First-principles data

* Al2AsInP2 (P3m1, trigonal): GGA-PBEsol lowest optical phonon at the zone centre (negative if imaginary) 54.40 cm⁻¹
* AgCo (P-6m2, hexagonal): EAM (force field) lowest optical phonon at the zone centre (negative if imaginary) 107.3 cm⁻¹